Computed values

With r2SCAN meta-GGA, we obtain for cubic Na<sub>3</sub>CrS<sub>4</sub> (space group I-43m) a formation energy from the elements of -1.0 eV/atom.
Calculations on KSc(SO4)2 (space group C2/m) with r2SCAN meta-GGA yield a formation energy from the elements of -2.2 eV/atom.
With r2SCAN meta-GGA, we obtain for YSc2Si2 (space group P4/mbm) a formation energy from the elements of -0.7 eV/atom.
With r²SCAN+U+rVV10, we obtain for monoclinic MnI<sub>2</sub>·2H<sub>2</sub>O (space group C2/m) a formation energy from the elements of -1.0 eV/atom. Measurements on MnI2(H2O)2 (phase not stated) find a formation enthalpy of -0.9704 eV/atom (298 K).